Simulation summary

compound & case & theory & remark & log10 of the uptake rate on Pt(111) over that on SiO2 (150 °C) & log10 of the uptake rate on Pt(111) over that on SiO2 (250 °C) & log10 of the uptake rate on Pt(111) over that on SiO2 (350 °C) \\
\hline
clean Pt(111) vs. amorphous SiO$_2$ with 4.1 OH/nm² & initial uptake of HfI4 with no inhibitor, gas-phase precursor at a pressure of 10 Pa & transition-state theory on optB88-vdW//r2SCAN+rVV10 (no better than guessing on published processes) & r2SCAN+rVV10 missed its lab check on sticking probabilities; first steps on ideal surfaces, not a film's selectivity; one patch of a glass that a learned potential made; the reference surface relaxed to a lower form; the slab has a lower form; this approach missed its lab check on selectivity; uptake on Pt(111) may be too high & 0.0 & 0.0 & 0.0 \\